Calculated properties

When an In atom (bonded to 5 O; to 6 O without the defect; 2.59 Å from the defect) at an O vacancy holding one H (charge +1; as H on metal; the missing O was bonded to 4 In; nearest metals In at 2.2 Å, In at 2.4 Å, In at 2.6 Å, In at 2.7 Å and Ga at 2.9 Å) in amorphous In-Ga-O with In:Ga = 3:1 is calculated with LAK on r²SCAN geometries (remark: such values missed their lab check, which had only other elements; a learned potential made the glass), the C_Q(¹¹⁵In) is 166 MHz.

We ran optB88-vdW//rev-vdW-DF2 on the step NH3* → NH2* + H* on hfac-precovered Ir(211) (1.6 hfac/nm²) (1.82 nm² cell, hfac: hexafluoroacetylacetonate) (remark: not checked against measurements) and found that its reaction energy for separately adsorbed reactants and products is -0.24 eV.

We ran r²SCAN+rVV10 on the reaction Si-Si + CH3OH → Si-OCH3 + H-Si of one molecule with one Si-Si bond in hydrogenated amorphous silicon carbide (SiC:H) with 42% H (modelled as Si40C44H60) (at one 2.47 Å bond picked as typical, with the attacked Si bonded to 3 C and 1 Si, and the leaving Si to 3 C and 1 Si at angles of 94°, 119° and 126° to the bond) (remark: not checked against measurements; the glass is a bond-switching model) and found that its reactant complex energy with respect to the isolated molecule and the empty glass is 1.96 eV.

When the gas-phase reaction NbCl5(NMe3) → NbCl5 + NMe3 is calculated with a collision-limit estimate on PBE0-D3(BJ) (remark: not checked against measurements), the upper-limit estimate of log10(k_∞ / s⁻¹) at T = 200 °C is 8.6, the upper-limit estimate of log10(k_∞ / s⁻¹) at T = 300 °C is 10.2 and the upper-limit estimate of log10(k_∞ / s⁻¹) at T = 400 °C is 11.3.

We ran PBEsol on r²SCAN geometries on vacancy-mediated nickel diffusion in TiSi (#62) (substituting for Ti, with an Ti vacancy partner, cell setting b < c < a, rich conditions bounded by the elemental phases or by spontaneous vacancy formation, other compounds neglected) (remark: the same calculation in r2SCAN missed its lab check; diffusion in real samples may be far faster) and found that its Ti-rich activation energy for diffusion via equilibrium vacancies is 6.31 eV and its Si-rich activation energy for diffusion via equilibrium vacancies is 4.60 eV.

When a Zn atom (neighbours O at 1.96, 1.98, 2.12 and 2.23 Å; H at 1.81 Å; nearest metal Zn at 2.68 Å; 1.81 Å from the defect) at an O vacancy with one H 4.2 Å away (charge -1; as H on metal; the missing O was bonded to 2 In and 2 Zn; the metals nearest to the vacant site are In at 1.6 Å, Zn at 2.0 Å, Zn at 2.5 Å, In at 3.1 Å and Zn at 3.3 Å) in amorphous In-Zn-O with In:Zn = 1:2 is calculated with r²SCAN ΔSCF (remark: not checked against measurements; a learned potential made the glass; it may ionize in a larger cell; metals trap two of the electrons, and in HSE06 such forms are almost never as stable as charge +1; without the cell's charged background, about 0.2 eV higher per unit of positive charge), the core-electron binding energy shift ΔCEBE of Zn 2p from the Zn mean in the defect-free film is -0.06 eV.

We ran r²SCAN+rVV10 on the reaction Si-O + NH3 → Si-NH2 + H-O of one molecule with one Si-O bond in reduced-density amorphous SiO2 (at one typical 1.61 Å bond of the attacked SiO4 unit, leaving O shared by 2 Si with a bond angle of 146°, product-state values) (remark: the glass is a bond-switching model) and found that its leaving-group distance d(Si–O_lg) at the attacked Si is 2.76 Å, its distance from the molecule-derived N to the attacked Si site is 1.69 Å, its d(N_molecule–H_transferred) is 3.35 Å and its separation between the departing oxygen and the hydrogen being transferred is 0.97 Å.

We ran LAK with a full core hole on r²SCAN geometries on an O atom (of a hydroxyl; neighbours In at 2.26 Å (which has 6 O), In at 2.32 Å (6 O); H at 0.973 Å; 0.97 Å from the defect) at interstitial H (charge +1; as a hydroxyl; nearest metals In at 2.5 Å, Ga at 2.6 Å, In at 2.6 Å, Ga at 2.8 Å and In at 2.8 Å) in amorphous In-Ga oxide (In:Ga = 2:1) (1 eV broadening, energy scale calibrated to ZnO's measured peak) (remark: not checked against measurements; a learned potential made the glass) and found that its O K-edge absorption intensity at the top of peak 1 of 2 (as a cross section) is 1.29 Mb and its X-ray absorption cross-section σ at the 2nd of 2 O K-edge peaks is 0.88 Mb.

When the reaction Co(CO)3(NO) → Co(CO)2(NO)* + CO (neutral ligand's displacement) on α-phase Al2O3(0001) surface after hydroxylation, with an areal density of bridging OH of 15.3 nm⁻² (lateral cell area of 1.37 nm²) is calculated with r²SCAN+rVV10 (remark: not checked against measurements), the E_ads of the unreacted molecule (negative = bound) is -0.51 eV, the ΔE_rxn from the separated reactants to the separated products is 0.50 eV, the reaction energy at the most stable site found, from separated reactants to separated products is 0.45 eV, the pre-desorption reaction energy, from separated reactants to adsorbed products is 0.26 eV and the energy of desorption of the gaseous product is 0.24 eV.

When the point defect Zr_Sb in BiSbTe3 (#10) (alloy with ordered site occupancies) is calculated with DD-RSH-CAM, the shortest Zr–Te bond length, q = +1 is 2.92 Å and the zirconium displacement from the lattice site in the +1 charge state is 0.15 Å.

We ran r2SCAN on a hydroxyl's O at interstitial H (charge -1; with two electrons trapped on metals) in In-Ga-Zn oxide (amorphous, 4:1:1 metal atomic ratio) (remark: such values missed their lab check; a learned potential made the glass; some sites may ionize in a larger cell; some sites aren't minima in HSE06; most sites include a lasting rearrangement of the glass; most sites are probably less stable than at charge +1) and found that its unsigned ¹⁷O QCC (C_Q), avg. of 30 sites is 5.49 MHz, its minimum magnitude of the ¹⁷O quadrupolar coupling constant C_Q over 30 sites is 2.75 MHz, its unsigned ¹⁷O QCC (C_Q), max. over 30 sites is 7.32 MHz, its standard deviation (1σ) of the magnitude of the ¹⁷O quadrupolar coupling constant C_Q over 30 sites is 1.19 MHz, its ¹⁷O NQCC magnitude abs(C_Q), averaged over the 7 sites where it is bonded to 2 In is 5.27 MHz and its ¹⁷O NMR quadrupolar coupling magnitude abs(C_Q), averaged over the 7 sites with 2 O–In and 1 O–Zn bonds each is 5.18 MHz.

When the band of the antisymmetric C-H stretch of CH3 bonded to N (2 modes per cell) at the reacting site after the step NMe2* → MeN=CH2* + H* (earlier: NMe2 is adsorbed alone) on pristine Mo(110) (A_cell = 1.1 nm²) is calculated with PBEsol (remark: such values missed their lab check in r2SCAN+rVV10; the product may have lower forms), the harmonic vibrational frequency (intensity-weighted average) is 2999 1/cm.

We ran ωB97X-D3(BJ) on the reactant complex of the gas-phase ligand exchange InF3 + Si(CH3)3(N(CH3)2) → In(N(CH3)2)F2 + SiF(CH3)3 (spin multiplicity 1) and found that its scissile In–F bond distance is 1.96 Å, its bond order (Mayer) of the In–F bond broken on going from reactants to products is 0.78, its scissile Si–N bond distance is 1.82 Å, its bond order (Mayer) of the Si–N bond broken on going from reactants to products is 0.82, its indium–nitrogen distance for the bond that the reaction forms is 2.21 Å and its Mayer bond order (MBO) of the In–N bond created during the reaction is 0.44.

We ran transition-state theory on rev-vdW-DF2//r²SCAN+rVV10 on the reaction N2H4 → NHNH2* + H* (dissociative adsorption) on bare Al(111) surface (lateral cell area of 1.10 nm²) (remark: r2SCAN+rVV10 missed its lab check on barriers) and found that its lg(r/s⁻¹) per free surface site, gas → TS, 1 Torr, 100 °C is 2.6, its lg(r/s⁻¹) per free surface site, gas → TS, 1 Torr, 200 °C is 2.3, its lg(r/s⁻¹) per free surface site, gas → TS, 1 Torr, 300 °C is 2.1, its lg(r/s⁻¹) per free surface site, gas → TS, 1 Torr, 400 °C is 2.1, its log10 k (s⁻¹) for barrier crossing from the adsorbed state, 100 °C is 2.8 and its log10 k (s⁻¹) for barrier crossing from the adsorbed state, 200 °C is 4.7.

We ran HSE06 on the F adatom on freestanding monolayer 2H-WSe2 under 2% biaxial tensile strain (remark: such sites, shapes and spins missed their lab check) and found that its μ_spin, net, at charge +1 is 0.0 Bohr magnetons, its nearest-neighbor F–Se distance in charge state +1 is 1.75 Å, its elevation of the fluorine atom above the sheet's outer plane of atoms with charge +1 is 1.47 Å, its Bader (QTAIM) charge of the F atom, q = +1 is -0.61 e, its μ_spin, net, at charge 0 is 1 Bohr magnetons and its nearest-neighbor F–Se distance in charge state 0 is 1.99 Å.

When gaseous Se(NHMe)(NEtMe) (name: (ethylmethylamido)(methylamido)selenium) is calculated with G0W0@ωB97X-D3(BJ)//ωB97X-D3(BJ), the negative of the energy of occupied level 13 relative to vacuum, counted from the highest, degenerate levels grouped is 18.9 eV.